Crystal	Space group	System	Functional	Result
RuTl2Cl2Br4	C2/m	biaxial ε∥ = -2.25%, (010) plane	r2SCAN meta-GGA	net magnetic moment μ 0.22 Bohr magnetons per atom
NiRu5Si6	C2/m	-	GGA-PBEsol	mean atomic volume 12.2 Å³ per atom